Calculated properties

At the PET-OMat-S (machine-learned potential) level, LaAgPdIn in R3m, no. 160 shows an elastic stiffness coefficient c44 of 23.80 GPa, a Voigt-Reuss-Hill Poisson ratio ν_VRH of 0.368, an aggregate compressional wave velocity VP of 3.295 km/s, an aggregate shear-wave velocity VS of 1.504 km/s and a Debye temperature from elastic constants of 174.9 K. According to SevenNet-l3i5 (machine-learned potential), ordered Hf0.5Zr0.5In0.5Ga0.5 in P4mm, no. 99 (remark: doubtful: it relaxed to a cell whose proportions differ from the given one's by over 8%) has an elastic stiffness coefficient c44 of 29.08 GPa, a Voigt-Reuss-Hill Poisson ratio ν_VRH of 0.398, an aggregate compressional wave velocity VP of 3.604 km/s, an aggregate shear-wave velocity VS of 1.487 km/s and a Debye temperature from elastic constants of 183.9 K. According to PET-OMat-S (machine-learned potential), In6P3AsSb2 in P3m1, no. 156 has an elastic stiffness coefficient c44 of 20.00 GPa, a Voigt-Reuss-Hill Poisson ratio ν_VRH of 0.295, an empirical-model Hv of 3.324 GPa, an aggregate compressional wave velocity VP of 3.874 km/s, an aggregate shear-wave velocity VS of 2.090 km/s and a Debye temperature from elastic constants of 223.0 K. At the PET-MAD-S 1.6 (machine-learned potential) level, ZrAgAl2 in P4/mmm shows an elastic stiffness coefficient c44 of 70.19 GPa, a Voigt-Reuss-Hill Poisson ratio ν_VRH of 0.265, an aggregate compressional wave velocity VP of 5.337 km/s, an aggregate shear-wave velocity VS of 3.018 km/s and a Debye temperature from elastic constants of 384.2 K. At the EAM (force field) level, FePt4 in I4/m, no. 87 shows an elastic stiffness coefficient c44 of 98.99 GPa, a Voigt-Reuss-Hill Poisson ratio ν_VRH of 0.379, an aggregate compressional wave velocity VP of 4.404 km/s, an aggregate shear-wave velocity VS of 1.944 km/s and a Debye temperature from elastic constants of 270.4 K. At the PET-OMAD-S (machine-learned potential) level, RuPdSi2 in P4/mmm, no. 123 shows an elastic stiffness coefficient c44 of 40.34 GPa, a Voigt-Reuss-Hill Poisson ratio ν_VRH of 0.392, an aggregate compressional wave velocity VP of 5.676 km/s, an aggregate shear-wave velocity VS of 2.391 km/s and a Debye temperature from elastic constants of 341.8 K. According to SevenNet-l3i5 (machine-learned potential), SrZrO2Te in P4mm, no. 99 has an elastic stiffness coefficient c44 of 10.43 GPa, a Voigt-Reuss-Hill Poisson ratio ν_VRH of 0.354, an aggregate compressional wave velocity VP of 4.517 km/s, an aggregate shear-wave velocity VS of 2.149 km/s and a Debye temperature from elastic constants of 255.8 K. At the MACE-MPA-0 (machine-learned potential) level, Ta6BSi2 in P-62m, no. 189 shows an elastic stiffness coefficient c44 of 135.5 GPa, a Voigt-Reuss-Hill Poisson ratio ν_VRH of 0.273, an aggregate compressional wave velocity VP of 4.976 km/s, an aggregate shear-wave velocity VS of 2.780 km/s and a Debye temperature from elastic constants of 373.3 K. According to PET-MAD-S 1.6 (machine-learned potential), Zn3WN4 in I-42m, no. 121 has an elastic stiffness coefficient c44 of 92.04 GPa, a Voigt-Reuss-Hill Poisson ratio ν_VRH of 0.306, an aggregate compressional wave velocity VP of 5.765 km/s, an aggregate shear-wave velocity VS of 3.045 km/s and a Debye temperature from elastic constants of 441.6 K. At the MACE-MPA-0 (machine-learned potential) level, TiPtAu in P4/nmm, no. 129 shows an elastic stiffness coefficient c44 of 77.00 GPa and a Voigt-Reuss-Hill Poisson ratio ν_VRH of 0.340. According to PET-OMAD-S (machine-learned potential), Hf2ZrCN2 in I4/mmm, no. 139 has an elastic stiffness coefficient c44 of 129.2 GPa, a Voigt-Reuss-Hill Poisson ratio ν_VRH of 0.230, an aggregate compressional wave velocity VP of 6.325 km/s, an aggregate shear-wave velocity VS of 3.744 km/s and a Debye temperature from elastic constants of 542.4 K. At the PET-MAD-S 1.6 (machine-learned potential) level, HfZrAuAg in P4mm, no. 99 shows an elastic stiffness coefficient c44 of 76.70 GPa, a Voigt-Reuss-Hill Poisson ratio ν_VRH of 0.298, an aggregate compressional wave velocity VP of 3.935 km/s, an aggregate shear-wave velocity VS of 2.111 km/s and a Debye temperature from elastic constants of 260.1 K. According to MACE-MPA-0 (machine-learned potential), CdPbTeO6 in P312, no. 149 has an elastic stiffness coefficient c44 of 29.86 GPa, a Voigt-Reuss-Hill Poisson ratio ν_VRH of 0.329, an aggregate compressional wave velocity VP of 4.647 km/s, an aggregate shear-wave velocity VS of 2.345 km/s and a Debye temperature from elastic constants of 323.9 K. According to PBEsol, Ga7P2As3Sb2 in R3m, no. 160 has an elastic stiffness coefficient c44 of 35.11 GPa, a Voigt-Reuss-Hill Poisson ratio ν_VRH of 0.255, an empirical-model Hv of 5.799 GPa, an aggregate compressional wave velocity VP of 4.768 km/s, an aggregate shear-wave velocity VS of 2.736 km/s and a Debye temperature from elastic constants of 315.7 K. According to PET-MAD-S 1.6 (machine-learned potential), Rb3YCl6 in R-3, no. 148 has an elastic stiffness coefficient c44 of 4.67 GPa, a Voigt-Reuss-Hill Poisson ratio ν_VRH of 0.351, an aggregate compressional wave velocity VP of 2.771 km/s, an aggregate shear-wave velocity VS of 1.328 km/s and a Debye temperature from elastic constants of 135.1 K. According to PBEsol, InGaS3 in P6_3/mmc, no. 194 has an elastic stiffness coefficient c44 of 37.12 GPa, a Voigt-Reuss-Hill Poisson ratio ν_VRH of 0.347, an aggregate compressional wave velocity VP of 5.107 km/s, an aggregate shear-wave velocity VS of 2.469 km/s and a Debye temperature from elastic constants of 299.9 K. According to SevenNet-0 (machine-learned potential), Co2In2Ge in P-3m1, no. 164 has an elastic stiffness coefficient c44 of 29.58 GPa, a Voigt-Reuss-Hill Poisson ratio ν_VRH of 0.417, an aggregate compressional wave velocity VP of 4.034 km/s, an aggregate shear-wave velocity VS of 1.523 km/s and a Debye temperature from elastic constants of 202.8 K. According to PBEsol, PbZrF6 in Fm-3m, no. 225 has an elastic stiffness coefficient c44 of 4.85 GPa and a Voigt-Reuss-Hill Poisson ratio ν_VRH of 0.354. According to PET-OMAD-S (machine-learned potential), ZnSbAs in P3m1 has an elastic stiffness coefficient c44 of 38.78 GPa, a Voigt-Reuss-Hill Poisson ratio ν_VRH of 0.303, an aggregate compressional wave velocity VP of 3.743 km/s, an aggregate shear-wave velocity VS of 1.991 km/s and a Debye temperature from elastic constants of 239.8 K. According to PET-MAD-S 1.6 (machine-learned potential), BaHgAsH in P4/nmm, no. 129 has an elastic stiffness coefficient c44 of 23.15 GPa, a Voigt-Reuss-Hill Poisson ratio ν_VRH of 0.287, an aggregate compressional wave velocity VP of 2.715 km/s, an aggregate shear-wave velocity VS of 1.484 km/s and a Debye temperature from elastic constants of 172.8 K. According to PET-OMAD-S (machine-learned potential), VW4 in R-3m, no. 166 has an elastic stiffness coefficient c44 of 106.4 GPa, a Voigt-Reuss-Hill Poisson ratio ν_VRH of 0.326, an aggregate compressional wave velocity VP of 4.902 km/s, an aggregate shear-wave velocity VS of 2.489 km/s and a Debye temperature from elastic constants of 335.4 K. At the PET-MAD-S 1.6 (machine-learned potential) level, Na2PbSnCl6 in R3, no. 146 shows an elastic stiffness coefficient c44 of 6.58 GPa, a Voigt-Reuss-Hill Poisson ratio ν_VRH of 0.360, an aggregate compressional wave velocity VP of 2.618 km/s, an aggregate shear-wave velocity VS of 1.223 km/s and a Debye temperature from elastic constants of 133.9 K. At the PBEsol level, PdIn2 in Fm-3m, no. 225 shows an elastic stiffness coefficient c44 of 28.97 GPa, a Voigt-Reuss-Hill Poisson ratio ν_VRH of 0.363, an aggregate compressional wave velocity VP of 3.837 km/s, an aggregate shear-wave velocity VS of 1.779 km/s and a Debye temperature from elastic constants of 214.8 K. According to PET-OMAD-S (machine-learned potential), ordered Hg0.4Zn0.6S0.8Se0.2 in R3m, no. 160 has an elastic stiffness coefficient c44 of 20.12 GPa, a Voigt-Reuss-Hill Poisson ratio ν_VRH of 0.340, an aggregate compressional wave velocity VP of 3.977 km/s, an aggregate shear-wave velocity VS of 1.957 km/s and a Debye temperature from elastic constants of 232.9 K. According to PET-OMAD-S (machine-learned potential), CdGaSbTe in R3m, no. 160 has an elastic stiffness coefficient c44 of 18.58 GPa, a Voigt-Reuss-Hill Poisson ratio ν_VRH of 0.283, an aggregate compressional wave velocity VP of 3.471 km/s, an aggregate shear-wave velocity VS of 1.910 km/s and a Debye temperature from elastic constants of 201.2 K. At the SevenNet-l3i5 (machine-learned potential) level, V4WCr in P4/mmm, no. 123 (remark: doubtful: the cell is unstable against strain in DFT) shows an elastic stiffness coefficient c44 of 48.20 GPa, a Voigt-Reuss-Hill Poisson ratio ν_VRH of 0.397, an aggregate compressional wave velocity VP of 5.853 km/s, an aggregate shear-wave velocity VS of 2.419 km/s and a Debye temperature from elastic constants of 343.0 K. According to PET-OMat-S (machine-learned potential), SrCu2Ga3 in P6/mmm has an elastic stiffness coefficient c44 of 42.93 GPa, a Voigt-Reuss-Hill Poisson ratio ν_VRH of 0.269, an aggregate compressional wave velocity VP of 4.151 km/s, an aggregate shear-wave velocity VS of 2.332 km/s and a Debye temperature from elastic constants of 294.1 K. According to PET-OMat-S (machine-learned potential), LiBaAlBi2 in I-4m2, no. 119 has an elastic stiffness coefficient c44 of 10.16 GPa, a Voigt-Reuss-Hill Poisson ratio ν_VRH of 0.323, an aggregate compressional wave velocity VP of 2.752 km/s, an aggregate shear-wave velocity VS of 1.408 km/s and a Debye temperature from elastic constants of 150.1 K. According to rigid-ion Morse (force field), LiFeSn2O6 in R3 (remark: not the ground state) has an elastic stiffness coefficient c44 of 65.96 GPa, a Voigt-Reuss-Hill Poisson ratio ν_VRH of 0.285, an aggregate compressional wave velocity VP of 6.581 km/s, an aggregate shear-wave velocity VS of 3.608 km/s and a Debye temperature from elastic constants of 538.6 K. At the PET-OMAD-S (machine-learned potential) level, ordered TiPtGe0.25Si0.75 in I-42m, no. 121 shows an elastic stiffness coefficient c44 of 84.64 GPa, a Voigt-Reuss-Hill Poisson ratio ν_VRH of 0.327, an aggregate compressional wave velocity VP of 5.268 km/s, an aggregate shear-wave velocity VS of 2.670 km/s and a Debye temperature from elastic constants of 348.1 K. At the PET-OMat-S (machine-learned potential) level, ScNaTe2 in P-3m1, no. 164 shows an elastic stiffness coefficient c44 of 15.69 GPa, a Voigt-Reuss-Hill Poisson ratio ν_VRH of 0.259, an aggregate compressional wave velocity VP of 3.542 km/s, an aggregate shear-wave velocity VS of 2.020 km/s and a Debye temperature from elastic constants of 216.2 K. At the MACE-MPA-0 (machine-learned potential) level, BaYZn2Ge2 in P-3m1, no. 164 shows an elastic stiffness coefficient c44 of 33.66 GPa, a Voigt-Reuss-Hill Poisson ratio ν_VRH of 0.240, an aggregate compressional wave velocity VP of 4.058 km/s, an aggregate shear-wave velocity VS of 2.374 km/s and a Debye temperature from elastic constants of 272.4 K.